Task: estimate the r2SCAN+rVV10//rev-vdW-DF2 result for the reaction Ti(N(CH3)2)Cp(NH)* + H* → TiCp(NH)* + HN(CH3)2* on N/Ti-terminated TiN(100) (remark: the same calculation in rev-vdW-DF2 missed its lab check; the saddle is only one stage's, and another may be higher; DFT didn't follow the whole path).
Answer: transition-state energy relative to the separately adsorbed reactants 1.73 eV

Q: What does optB88-vdW//rev-vdW-DF2 give for the reaction Hf(N(CH3)2)2CpN* + H* → Hf(N(CH3)2)CpN* + HN(CH3)2* on Hf/N-terminated HfN(100) (remark: the same calculation in rev-vdW-DF2 missed its lab check; a much lower path may exist)?
A: The transition-state energy relative to the separately adsorbed reactants is 2.15 eV.

Task: estimate the RPBE//rev-vdW-DF2 result for Co(acac)2(a) + O(a) = Co(acac)(a) + CH3C(O)2CHC(CH3)O(a) on Co(0001) (acac: acetylacetonate) (remark: only an estimate, as no saddle converged).
Answer: transition-state energy relative to the separately adsorbed reactants 2.55 eV

Q: What does RPBE//rev-vdW-DF2 give for the reaction Ir(EtCp)(chd)* + O* → Ir(chd)* + cyclo[C(CH2CH3)(O)CHCHCHCH]* on Ir(211) (chd: 1,3-cyclohexadiene) (remark: an adsorbate's ring lies on the surface, and has nearly left its metal; a much lower path may exist; only an estimate, as no saddle converged)?
A: The transition-state energy relative to the separately adsorbed reactants is 3.57 eV.

Q: What does rev-vdW-DF2 give for the reaction Ta((CH3)3CN)(N(CH3)2)N* + H* → Ta((CH3)3CN)N* + HN(CH3)2* on N-terminated ε-TaN(10-11) (remark: this method missed its lab check; the saddle is only one stage's, and another may be higher; DFT didn't follow the whole path)?
A: The transition-state energy relative to the separately adsorbed reactants is 2.37 eV.

Task: estimate the rev-vdW-DF2 result for the reaction MoH2Cp2* + H* → MoHCp2* + H2* on Mo/N-terminated β-Mo2N(001) (remark: this method missed its lab check; an adsorbate's ring lies on the surface, and has nearly left its metal; only an estimate, as no saddle converged).
Answer: transition-state energy relative to the separately adsorbed reactants 2.42 eV

Q: What does r2SCAN+rVV10//rev-vdW-DF2 give for the reaction BH3* + Cl* → BH2* + HCl* on Ru(0001) precovered with 5.9 Cl per nm² (1.02 nm² cell) (remark: the same calculation in rev-vdW-DF2 missed its lab check on clean surfaces' barriers)?
A: The transition-state energy relative to the separately adsorbed reactants is 1.75 eV and the transition-state energy relative to the separately adsorbed products is 1.03 eV.

Task: estimate the RPBE//rev-vdW-DF2 result for the reaction Rh(CH2CHCHCH2)(Cp)* + O* → Rh(CH2CHCCH2)(Cp)* + OH* on Rh(211) precovered with 7.9 O per nm² (1.78 nm² cell) (remark: the layer rearranges into a higher form than its reference, and a lower one may exist; the barrier may be too high, as the path starts above the reactants' lowest state).
Answer: transition-state energy relative to the separately adsorbed reactants 1.94 eV

Q: What does rev-vdW-DF2 give for the surface reaction Al(CH3)3(ads) + MoF5(ads) → Al(CH3)3F(ads) + MoF4(ads) on Mo(110) (remark: this method missed its lab check; only an estimate, as no saddle converged; further bonds break past the saddle)?
A: The transition-state energy relative to the separately adsorbed reactants is 0.75 eV.

Q: What does optB88-vdW//rev-vdW-DF2 give for the PtF2 + H → PtF + HF reaction with all species adsorbed on Pt(111) (remark: the same calculation in rev-vdW-DF2 missed its lab check; the path may rise further; only an estimate, as no saddle converged)?
A: The transition-state energy relative to the separately adsorbed reactants is 0.17 eV.

Task: estimate the r2SCAN+rVV10//rev-vdW-DF2 result for the reaction TaCl5* + Al* → TaCl4* + AlCl* on Al-terminated Al3Ta(110) precovered with 17.2 Al per nm² (1.4 nm² cell) (remark: the same calculation in rev-vdW-DF2 missed its lab check on clean surfaces' barriers; an adsorbed state may be short-lived).
Answer: transition-state energy relative to the separately adsorbed reactants 0.31 eV

Task: estimate the rev-vdW-DF2 result for the surface reaction WCl6(ads) + AlH3(ads) → WCl5(ads) + AlH3Cl(ads) on W(110) (remark: this method missed its lab check; close to its periodic image, so may depend on the cell's size; the path may rise further; only an estimate, as no saddle converged; further bonds break past the saddle).
Answer: transition-state energy relative to the separately adsorbed reactants 0.45 eV